formula	symmetry	case	functional	remark	result
Mg6Te5Se	C2/m	-	LAK	-	calculated smallest direct gap 1.000 eV
ScHSSe	Cmc21	-	rev-vdW-DF2	-	calculated smallest direct gap 1.336 eV
chlorotrifluoromethane	Cmc21	-	RS-DDH	-	calculated smallest direct gap 11.92 eV
In2Si2S5O	Cm	-	DFT-HSE06	-	calculated smallest direct gap 2.184 eV
Li2PtH6	Fm-3m	-1% uniaxial strain along [110]	DFT-HSE06	-	calculated smallest direct gap 5.570 eV; strain energy 0.233 meV atom⁻¹; applied uniaxial stress (σ > 0 for tension) -0.669 GPa
Ge3Si	C2/m	+1.5% uniaxial strain along [100]	HSE06@PBE	-	calculated smallest direct gap 1.085 eV
Ga4TeSe3	P63mc	uniaxial strain ∥ [1-100]: +0.5%	optB88-vdW	-	calculated smallest direct gap 0.341 eV
strontium yttrium oxide Sr2Y2O5	P4/mmm	-	MS2	-	calculated smallest direct gap 2.809 eV
Hg3AsCl3	Pm	-	optB88-vdW	doubtful: the gap is so narrow that the bands may be crossed or inverted	calculated smallest direct gap 0.126 eV
magnesium cadmium mercury telluride MgCdHg2Te4	Pmm2	-	PBEsol+D3(BJ)	-	calculated smallest direct gap 0.169 eV
magnesium mercury zinc telluride Mg3Hg2ZnTe6	Cm	lattice fixed to that of Cd3Hg2ZnTe6	DFT-HSE06	-	calculated smallest direct gap 1.561 eV
barium hafnium sulfide Ba4Hf3S10	I4/mmm	+3.6% shear, axes [100] and [001]	DFT-HSE06	-	calculated smallest direct gap 1.713 eV